{"compound": "bare W(110) slab", "system": "reaction HfCp(NMe2)3 → C11H22HfN3* + H* (by C-H scission; HfCp(NMe2)3 = (cyclopentadienyl)tris(dimethylamido)hafnium) at a full inhibitor layer of 1,2,4-triazole (bound by triazole → C2H3N3*; 2.7 per nm²), supercell area of 1.48 nm²", "method": "optB88-vdW//r²SCAN+rVV10", "remark": "not checked against measurements; a product has no bond to the surface, and might desorb", "reaction energy from the separated reactants to the adsorbed products [eV]": -0.60}
{"compound": "pristine (-111) facet of m-HfO2", "system": "one impact of a neutral 50 eV Ar atom, incident along the normal, aimed at a point 0.1 Å from the highest Hf atom, on a line that passes 1.69 Å from O at the top and 0.10 Å from Hf 0.9 Å below the top, slab at 0 K, depths below the host's highest atom, negative above it", "method": "r²SCAN molecular dynamics", "remark": "the pseudopotentials make the closest collision's repulsion too high; one trajectory, not a mean", "instantaneous projectile kinetic energy (t = 26.8 fs) [eV]": 11.96, "instantaneous projectile kinetic energy (t = 33.8 fs) [eV]": 21.20, "instantaneous projectile kinetic energy (t = 40.2 fs) [eV]": 21.69, "instantaneous projectile kinetic energy (t = 46.5 fs) [eV]": 21.77}
{"compound": "bare Ru(0001) slab", "system": "reaction Hf(NEtMe)4 → Hf(NEtMe)3* + NEtMe* (Hf(NEtMe)4 = tetrakis(ethylmethylamido)hafnium) at a full inhibitor layer of 3-hexyne (bound by hexyne → C6H9* + ½ H2; 3.2 per nm²), less one molecule per cell,, A = 1.57 nm², P = 10 Pa", "method": "transition-state theory on optB88-vdW//r²SCAN+rVV10", "remark": "not checked against measurements; a structure isn't fully relaxed; from a constrained structure, not a true saddle; with estimated vibrations", "log10 of the forward rate constant from the adsorbed state (s⁻¹) at 250 °C": -13.6}
{"compound": "the gas-phase ion-pair formation e⁻ + SiCl(OEt) → Si(OEt)⁺ + Cl⁻ + e⁻", "method": "ωB97M-V//ωB97X-D3(BJ)", "remark": "not checked against measurements", "0 K thermochemical limit for the reaction [eV]": 7.08}
{"compound": "AlN", "space_group": "P6_3mc", "system": "Tl_Al at the PSF on the (11-20) plane, displacement vector 1/2[1-101], charge state 0", "method": "DFT (r2SCAN)", "remark": "not checked against measurements", "E_seg at the site nearest the fault plane, negative for binding [eV]": -0.474}
{"compound": "splitting of CHC(C)O* into CCO* and CH* on the (211) face of rhodium with preadsorbed oxygen at 16.9 × 10¹⁴ cm⁻²", "system": "A = 1.07 nm²", "method": "harmonic transition-state theory on rev-vdW-DF2", "remark": "this method missed its lab check on clean surfaces' barriers; the surface itself rearranges; the layer rearranges into a higher form than its reference, and a lower one may exist; an adsorbed state may be short-lived; the layer has a lower arrangement that the search missed; may include a further rebuilding of the surface; the layer is metastable", "log₁₀ of the forward rate constant kf (s⁻¹) at 200 °C": 5.0, "log₁₀ of the forward rate constant kf (s⁻¹) at 300 °C": 6.6, "log₁₀ of the forward rate constant kf (s⁻¹) at 400 °C": 7.7}
{"compound": "amorphous 1:2:1 indium-gallium-zinc oxide", "system": "In atom (bonded to 5 O at 2.08 to 2.18 Å), defect-free quenched configuration #3", "method": "LAK on r²SCAN geometries", "remark": "such values missed their lab check, which had only other elements; a learned potential made the glass", "C_Q (e²qQ/h) of ¹¹⁵In [MHz]": 284}
{"compound": "polar orthorhombic ZrO2 (space group 29) with a cation-site Ti fraction of 25%", "system": "no applied stress, one SQS realization with cell contents Zr24Ti8O64", "method": "r²SCAN+rVV10", "Born effective charge Z* of Ti (average) [e]": 5.44, "Born effective charge Z* of Zr (average) [e]": 5.47, "Born effective charge Z* of O (average) [e]": -2.73}